Calculated properties

| Crystal | Symmetry | System | Method | Result |
|---|---|---|---|---|
| LaIrGe3 | I4mm | (101) surface, ending in half a plane of La over Ge | DFT (r2SCAN) | mean surface energy 1.18 J/m²; mean tensile surface stress averaged over directions 1.6 N/m |
| half-Heusler RuVSb (111) | - | Sb termination above Ru, from the bulk band edges | DFT (r2SCAN) | electron affinity 4.4 eV |